DFT results

When Ti3CN2 (space group Cmmm, no. 65) is calculated with LDA (VWN), the density of states within about 0.4 eV of the Fermi energy is 0.353 states/eV per atom.
We ran AM05 on NbCrS2O10 (space group P4, no. 75) (remark: doubtful) and found that its density of states within about 0.4 eV of the Fermi energy is 0.283 states/eV per atom and its spin polarization ratio near the Fermi energy is 49.51 %.
When Li (space group Fm-3m) is calculated with GGA-PBEsol, the density of states within about 0.4 eV of the Fermi energy is 0.476 states/eV per atom, the Hill shear modulus is 5.72 GPa, the VRH Young's modulus is 15.09 GPa, the ΔE vs. BCC is -5.76 meV atom⁻¹ and the ν_H is 0.320. Measurements on Li (Im-3m) find a Young's modulus of 11.47 GPa. Measurements on Li (bcc, Im-3m) find a Poisson's ratio of 0.36. Measurements on Li (phase not stated) find a shear modulus of 4.2 GPa (83 K, low reliability).
We ran TPSS on Al4Zr2C5 (aluminum zirconium carbide) (space group R-3m, no. 166) (+1.5% biaxial strain in (0001), no Poisson relaxation) and found that its density of states within about 0.4 eV of the Fermi energy is 0.170 states/eV per atom.